1. A-type La₂O₃, Cu_La center, charge +1, spin 1/2, about C1 symmetry, nucleus: La with 7 O at 2.33 to 2.78 Å, 2.78 Å from the atom with the most spin: DD-PBE0 on HSE06 geometries (remark: a lower, rearranged state exists) integrated spin magnetization in the atom's Voronoi volume -0.005 electrons
2. amorphous indium gallium zinc oxide with an atomic ratio of In:Ga:Zn = 3:2:1, In atom (bonded to 6 O at 2.13 to 2.52 Å), defect-free, quenched sample 5: r2SCAN with semicore states (remark: such values missed their lab check, which had only other elements; a learned potential made the glass) ¹¹⁵In quadrupolar coupling constant C_Q -86 MHz
3. monoclinic HfO2 (P21/c), Sr on Hf's site next to Ti on Hf's site, in its lowest form at each charge: DFT-HSE06 (remark: the pair may not be bound; not checked against measurements) relaxation volume at charge -3, Fermi level at the top of the valence band 14.9 Å^3, relaxation volume for q = -3, EF at the CBM 14.7 Å^3
4. the aqueous cleavage of the Si-O bond of Si(OH)F2-OSiH3 (a cluster model of SiO2) by HF, 4 further explicit waters, etchant at 1 mol/L, associative path: ωB97M-V/SMD//B3LYP-D4 (remark: this method missed its lab check) gas-phase ΔEel part of the activation Gibbs energy at 25 °C 6.6 kJ mol⁻¹, continuum solvation contribution to the Gibbs energy of activation at 25 °C -35.0 kJ mol⁻¹, zero-point vibrational energy (ZPVE) contribution to the Gibbs energy of activation at 25 °C 8.6 kJ mol⁻¹, ΔH_therm contribution to ΔG‡(25 °C) -2.3 kJ mol⁻¹, activation entropy term −TΔS‡ at 25 °C 59.7 kJ mol⁻¹
5. HF₂⁻-mediated Si–P bond cleavage in SiF₃–PH₂ in water, a cluster model of phosphorus-doped silicon, 3 further explicit waters, etchant at 1 mol/L, associative path: ωB97M-V/SMD//B3LYP-D4 (remark: this method missed its lab check; no saddle was found, so a constrained structure stands in for it) electronic energy of the first transition state (Si-F bond formation) relative to the separated reactants -20.3 kJ mol⁻¹
6. gaseous MgBr, name: magnesium monobromide: binary-encounter-Bethe (BEB) theory on G0W0 levels//ωB97X-D3(BJ) (remark: this method missed its lab check) peak value of the total electron ionisation cross-section Q_ion 8.31 Å²
7. gas-phase dissociation TeMePh → TeMe + Ph: CCSD(T)//ωB97X-D3(BJ) (remark: not checked against measurements) bond strength (BDE, 0 K) 2.70 eV
8. beta-Ga₂O₃ (C2/m, no. 12), (V_Ga–N_O) defect complex, on the Ga site with 4 O neighbours at a mean 1.84 Å and the O site with 3 Ga neighbours at a mean 1.87 Å, net spin 0 μB at charge -2 and 1 μB at charge -3: DFT-HSE06 (remark: one charge is never the lowest (negative U); a lower electronic state was found; the pair isn't bound at some charges; from an extrapolated curve; such values missed their lab check) Franck–Condon shift dFC in charge state -3, from the geometry of charge state -2 3.95 eV
9. Q³ α-cristobalite SiO₂(101) surface (4.9 SiOH nm⁻²), band of the bend of OH bonded to Si (mixed with the Si-O stretch of OH bonded to Si; motion of the slab's own bonds; 4 modes per cell) at the reacting site after the step O-SiMe3* + SiCl4 → O-SiCl3* + SiMe3Cl (earlier: SiMe3(NMe2) binds at O-H and loses NMe2 as HNMe2), 1.6 nm² cell: r2SCAN+rVV10 (remark: such values missed their lab check in r2SCAN+rVV10; the product may have lower forms) intensity-weighted band centre (harmonic) 884 cm-1
10. wurtzite GaN, (Be_Ga–B_Ga) defect complex, charge 0, spin 1/2, about Cs symmetry: DFT-HSE06 combined contribution of all boron atoms to the net spin magnetisation -0.01 electrons, combined contribution of all beryllium atoms to the net spin magnetisation 0.01 electrons, combined contribution of all gallium atoms to the net spin magnetisation -0.01 electrons, combined contribution of all nitrogen atoms to the net spin magnetisation 1.01 electrons
11. interstitially incorporated Sr in amorphous Si₂N₂O, charge 0, mean over cells: DFT-r2SCAN (remark: a learned potential made the glass) Bader atomic charge of Sr at the TS of the hop 1.56 e, M_tot (migration transition state) 0.0 μ_B, distance between Sr and the closest neighboring atom in the activated state of migration 2.25 Å, glass strain energy at the top of the migration barrier 7.69 eV
12. Σ3 (11-1)/(-1-15)[1-10] asymmetric tilt grain boundary in fcc Cu, pulled along its normal at 0 K with the lateral lattice held, 39-site bicrystal 2.5 Å across at its narrowest with boundaries 14 Å apart, 450 eV cutoff, strain counted from the clean bicrystal's length, tension positive: DFT-r2SCAN axial stress at an applied strain of 0% -0.2 GPa, axial stress at an applied strain of 3% 5.9 GPa, axial stress at an applied strain of 6% 10.7 GPa, axial stress at an applied strain of 9% 13.7 GPa, axial stress at an applied strain of 12% 15.8 GPa, axial stress at an applied strain of 13.5% 16.9 GPa
13. indium gallium oxide (amorphous, 3 In per 1 Ga), O atom (neighbours In at 1.99 Å (which has 4 O), In at 2.08 Å (6 O), In at 2.11 Å (4 O); 3.26 Å from the defect) at an O vacancy with one H 3.2 Å away (charge -1; as H on metal; the missing O was bonded to 4 In; the metals nearest to the vacant site are In at 1.8 Å, In at 1.8 Å, In at 2.4 Å, In at 3.8 Å and In at 3.8 Å): HSE06 on r2SCAN geometries (remark: such values missed their lab check; a learned potential made the glass; metals trap two of the electrons, and in HSE06 such forms are almost never as stable as charge +1) ¹⁷O quadrupole coupling constant (C_Q) 5.00 MHz, η (EFG) 0.38
14. S on O's site near the interface of amorphous HfO2 on monolayer MoS2, 1.4 Å into the amorphous HfO2 from interface 2, at a site bonded to 3 Hf, Fermi level at the VBM of monolayer MoS2, against orthorhombic S8 and O2 molecules: HSE06+D3(BJ) (remark: one site in one model; a nearby site is lower; a lower state of another sort isn't counted; includes a wider rearrangement of the stack; not checked against measurements) formation energy of the defect with charge q = +3 -1.79 eV
15. the reaction Mo(N(CH3)2)4(g) + 12 HCOOH(g) → Mo(s) + 7 CO2(g) + 10 CO(g) + 12 H2(g) + 3 CH4(g) + 4 NH3(g): optB88-vdW//rev-vdW-DF2 (remark: this method missed its lab check, putting depositions too far uphill) reaction energy (electronic) 7.72 eV, reaction Gibbs energy at 200 °C with all gaseous species at partial pressures of 1 bar -9.91 eV, reaction Gibbs energy at 300 °C with all gaseous species at partial pressures of 1 bar -12.92 eV, reaction Gibbs energy at 400 °C with all gaseous species at partial pressures of 1 bar -15.95 eV
16. an O vacancy with added F near the interface of amorphous HfO2 on amorphous SiO2 (model 2), 1.0 Å into the amorphous HfO2 from interface 1: DFT-r2SCAN (remark: one site in one model; a lower structure may be missing; not checked against measurements) EB, positive when bound, relative to interstitial F 6.0 Å deep in amorphous HfO₂, EF = E_VBM of amorphous HfO₂ 2.25 eV, Eb (positive if bound) vs. interstitial F 6.0 Å into amorphous HfO₂, EF at mid-gap of amorphous HfO₂ 2.25 eV